Calculated properties

monoclinic Ac1 K1 O3 Rh1 (C2/m, monoclinic) / r2SCAN meta-GGA / ΔHf: -2.13 eV per atom
orthorhombic La1 Te5 Y4 (Immm, orthorhombic) / r²SCAN+rVV10 / ΔHf: -1.60 eV per atom
orthorhombic B2 Mn5 Ni1 O10 (Pmc21, orthorhombic) / r²SCAN+U / ΔHf: -2.14 eV per atom
tetragonal Ba1 P2 W2 (I4/mmm, tetragonal) / r2SCAN meta-GGA / ΔHf: -0.60 eV per atom
orthorhombic H3 Li4 N3 Zn1 (Imm2, orthorhombic) / r2SCAN meta-GGA / ΔHf: -0.53 eV per atom
orthorhombic Ge3 Rh2 Ru1 Sc3 (Amm2, orthorhombic) / r2SCAN meta-GGA / ΔHf: -0.98 eV per atom
monoclinic Cu1 Ni3 (C2/m, monoclinic) / r2SCAN meta-GGA / ΔHf: 0.04 eV per atom
Ti5Si2Sb2 (Cmce) / r2SCAN meta-GGA / ΔHf: -0.73 eV per atom
tetragonal Ni2 Si2 Sm1 (I4/mmm, tetragonal) / r2SCAN meta-GGA / ΔHf: -0.86 eV per atom
cubic Cu2 N1 V3 (P4132, cubic) / r2SCAN meta-GGA / ΔHf: -0.51 eV per atom
hexagonal As3 Sc4 Te1 (P63/mmc, hexagonal) / r2SCAN meta-GGA / ΔHf: -1.58 eV per atom
hexagonal Ag1 Ba4 Rh1 Zn2 (P-6m2, hexagonal) / r²SCAN+rVV10 / ΔHf: -0.25 eV per atom
rhombohedral TiTe2 (titanium ditelluride) (R-3m, rhombohedral) / r²SCAN+rVV10 / ΔHf: -0.82 eV per atom; vs measured: TiTe2 (P-3m1): formation enthalpy -50.9 kcal/mol
hexagonal C6 Cs2 N9 Na1 (P63/m, hexagonal) / r2SCAN meta-GGA / ΔHf: -0.13 eV per atom
monoclinic F5 Ir1 Li1 (C2/c, monoclinic) / r2SCAN meta-GGA / ΔHf: -2.10 eV per atom
tetragonal ordered Sn0.8Ge0.2Te (I4, tetragonal) / r²SCAN+rVV10 / ΔHf: -0.23 eV per atom
tetragonal Ca1 Mg1 Y2 (P4/mmm, tetragonal) / r2SCAN meta-GGA / ΔHf: 0.02 eV per atom
orthorhombic Ac2 C1 Cl1 N3 (Cmmm, orthorhombic) / r2SCAN meta-GGA / ΔHf: -1.54 eV per atom
orthorhombic Au1 Gd1 O3 (Pbcm, orthorhombic) / r2SCAN meta-GGA / ΔHf: -2.04 eV per atom
hexagonal Ga4 Sn1 Zn1 (P6/mmm, hexagonal) / r2SCAN meta-GGA / ΔHf: 0.21 eV per atom
monoclinic Ag1 S4 Ta1 Tl2 (P21/c, monoclinic) / r²SCAN+rVV10 / ΔHf: -0.72 eV per atom
hexagonal Ca1 Cs6 S4 (P63mc, hexagonal) / r²SCAN+rVV10 / ΔHf: -1.50 eV per atom
Cu2InGa2 (P63/mmc) / r2SCAN meta-GGA / ΔHf: -0.04 eV per atom
tetragonal Cu2 F8 Gd1 Na1 (I422, tetragonal) / r²SCAN+U / ΔHf: -2.93 eV per atom